Q: What does BEEF-vdW give for tetragonal Ca4Cd4Si3Ge (space group No. 107) (remark: doubtful: it includes the strain energy of another functional's geometry)?
A: The excess enthalpy over a mechanical mixture of P4/nmm CaCdGe and P4/nmm CaCdSi is 0.581 meV per atom.

Q: What does HSE06 give for orthorhombic Ca2Cd2SiGe (space group No. 74)?
A: The excess enthalpy over a mechanical mixture of P4/nmm CaCdGe and P4/nmm CaCdSi is 0.330 meV per atom.